Calculated properties

Formula  Space group  Case  Functional  Result
GePb5C2  R3m  -  r²SCAN+SOC  formation energy 0.78 eV/atom
orthorhombic Ga4InAlP2As4  C222  -  HSEsol  mean electron effective mass 0.10 m_e
tetragonal CuLiNaPS4  I-4  +1.6% biaxial strain in the (001) plane, other dimensions held  r2SCAN meta-GGA  energy relative to the unstrained cell 3.296 meV/atom; mean in-plane stress, positive in tension 1.611 GPa
Cu3Pd  R-3m  -  DFT (PBEsol)  lowest optical phonon at the zone centre (negative if imaginary) -43.22 cm⁻¹